PET-OMat-S (machine-learned potential) run on Pd6Ge2S (P-62m), (10-10) surface, 12.0 Å film finished: E_surf = 1.18 J/m²
DFT-HSE06 run on InCuBrI3 (P1) finished: calculated maximum gap around the Fermi energy = 2.603 eV, calculated highest occupied to lowest unoccupied eigenvalue gap = 2.603 eV